Simulation summary

compound, space group, case, method, remark, surface energy per unit area [J m⁻²]
GaZnAg, P3m1, "(11-20) facet, slab thickness = 8.8 Å", r2SCAN+D3(BJ)-ATM, -, 0.92
AuUCsTe3, Cmcm, "(110) facet, slab thickness = 8.4 Å", GGA-PBEsol, -, 0.40
InRhU, P-62m, "(10-10) facet, slab thickness = 12.3 Å", HSE, doubtful: it includes the strain energy of another functional's geometry, 1.24
SnInCu, P4_2/mmc, "(101) facet, slab thickness = 7.3 Å", GGA-PBEsol, -, 0.70
SrLa2, P-3m1, "(10-10) surface, 16.4 Å film", r2SCAN+SOC, doubtful: it includes the strain energy of another functional's geometry, 0.61
CuAgW, I4mm, "(100) facet, slab thickness = 10.9 Å", EAM (force field), -, 1.73
Ni4Ta3, I4/mmm, "(100) facet, slab thickness = 7.8 Å", MACE-MPA-0 (machine-learned potential), -, 2.54
Sn2CuCo, P-6m2, "(11-20) facet, slab thickness = 6.0 Å", HSE, doubtful: it includes the strain energy of another functional's geometry, 0.64